First-principles data

MoSSe, tantalum-on-molybdenum substitution (Ta_Mo) in a sheet, 1 out of 12
functional: GGA-PBE
remark: doubtful
conduction band minimum below the vacuum level: 5.22 eV

ordered AlSe0.5S0.5 (R3m), two-dimensional (2D) nanosheet, 1-layer
functional: HSE06@PBE
remark: doubtful
ionization potential (IP): 6.58 eV